Computed values

According to OFR2, Sc$_2$PdZn$_6$ (C2/m) has a computed band gap of 0.00 eV.
At the DFT-PBEsol level, the (001) face of beta-BFO (Pnma) (8.1 Å thick layer) (remark: not the ground state) shows a computed band gap of 0.00 eV.